Task: estimate the r2SCAN+rVV10 result for a freestanding (112)-oriented tetragonal HfO2 (P42/nmc) thin film with a thickness of 8 cation layers (indices based on a 3.6 × 3.6 × 5.2 Å unit cell, +1.5% in-plane biaxial strain, no adsorbates) (remark: not checked against measurements; it may have no barrier to the lower form; only metastable).
Answer: layer-averaged cation Bader charge (cation layer 1, numbered from the side with the higher vacuum level) 2.57 e, layer-averaged cation Bader charge (cation layer 2, numbered from the side with the higher vacuum level) 2.62 e, layer-averaged cation Bader charge (cation layer 3, numbered from the side with the higher vacuum level) 2.68 e, layer-averaged cation Bader charge (cation layer 4, numbered from the side with the higher vacuum level) 2.67 e, layer-averaged cation Bader charge (cation layer 5, numbered from the side with the higher vacuum level) 2.65 e and layer-averaged cation Bader charge (cation layer 6, numbered from the side with the higher vacuum level) 2.65 e

Q: What does r2SCAN+rVV10 give for a freestanding (101)-oriented tetragonal ZrO2 (P42/nmc) thin film with a thickness of 5 cation layers (planes indexed using lattice constants 3.6, 3.6, 5.2 Å, after adsorption of 4 HF on each face of the 45 Å² cell) (remark: not checked against measurements)?
A: The mean cation Bader charge QB in cation layer 1 from the surface, averaged over the upper and lower faces is 2.71 e, the mean cation Bader charge QB in cation layer 2 from the surface, averaged over the upper and lower faces is 2.69 e and the mean cation Bader charge QB in cation layer 3 from the surface, averaged over the upper and lower faces is 2.69 e.

Q: What does r2SCAN+rVV10 give for a free-standing (100) film of 6 cation layers cut from polar orthorhombic (Pca21) Hf0.5Zr0.5O2 (polar axis c, Hf and Zr in alternate planes, at -1.5% biaxial strain, bare) (remark: not checked against measurements)?
A: The ⟨q_Bader⟩ of cations in cation layer 1 (numbered from the surface that P points to) is 2.58 e, the ⟨q_Bader⟩ of cations in cation layer 2 (numbered from the surface that P points to) is 2.66 e, the ⟨q_Bader⟩ of cations in cation layer 3 (numbered from the surface that P points to) is 2.66 e, the ⟨q_Bader⟩ of cations in cation layer 4 (numbered from the surface that P points to) is 2.66 e, the ⟨q_Bader⟩ of cations in cation layer 5 (numbered from the surface that P points to) is 2.66 e and the ⟨q_Bader⟩ of cations in cation layer 6 (numbered from the surface that P points to) is 2.59 e.